First-principles data

According to r2SCAN+rVV10, Bi$_{3}$In$_{2}$K$_{3}$ (Cmcm, #63) has a formation energy of -0.4 eV per atom. At the r2SCAN level, Cu2CdO2 (I-42d) shows a formation energy of -0.7 eV per atom.